A (110) slab of CsCl-type RhFe (12.6 Å slab) was studied in RPBE, where its DOS within ~0.2 eV of E_F equals 0.817 states/eV per atom, its spin polarization ratio near the Fermi energy equals -70.98 % and its maximum spin magnetic moment on a single atom equals 3.259 μB.
A (100) slab of monoclinic Ti2BC (P2_1/m) (8.7 Å slab) was studied in DFT-PBEsol, where its DOS within ~0.2 eV of E_F equals 0.352 states/eV per atom.
Within DFT-r2SCAN, orthorhombic Pd2CoTi3Ge3 (Amm2) is found to have a DOS within ~0.2 eV of E_F of 0.702 states/eV per atom.
Within RPBE, hexagonal MoTiN2 (P-6m2) is found to have a DOS within ~0.2 eV of E_F of 0.446 states/eV per atom and an average electron speed at the Fermi level of 4.062 10⁵ m/s.
Within DFT-r2SCAN, a (11-20) slab of rhombohedral ZnCu (R-3m) (3.9 Å slab) is found to have a DOS within ~0.2 eV of E_F of 0.426 states/eV per atom.
Within vdW-DF-cx, a 2D form of O1-CoO2 (P-3m1) (1-layer) is found to have a DOS within ~0.2 eV of E_F of 0.840 states/eV per atom, a spin polarization ratio near the Fermi energy of -54.02 % and a maximum spin magnetic moment on a single atom of 0.663 μB.
Within DFT-r2SCAN, orthorhombic MoW2Ta2 (Fmm2) is found to have a DOS within ~0.2 eV of E_F of 0.543 states/eV per atom.
Within DFT-r2SCAN, a (10-10) slab of dhcp Al (P6_3/mmc) (4.9 Å slab) (remark: doubtful) is found to have a DOS within ~0.2 eV of E_F of 0.410 states/eV per atom.
Within DFT-PBEsol, the (001) surface of Nb3CN2 (Immm) (9.5 Å film) is found to have a DOS within ~0.2 eV of E_F of 0.475 states/eV per atom.
Within DFT-PBE, NiAl (R-3m) is found to have a DOS within ~0.2 eV of E_F of 0.405 states/eV per atom and an average electron speed at the Fermi level of 6.276 10⁵ m/s.
orthorhombic Mo2WTa2 (Fmmm) was studied in DFT-r2SCAN, where its DOS within ~0.2 eV of E_F equals 0.539 states/eV per atom.
A (010) slab of orthorhombic Nb3Ti2CN4 (Immm) (6.5 Å slab) was studied in DFT-PBEsol, where its DOS within ~0.2 eV of E_F equals 0.427 states/eV per atom.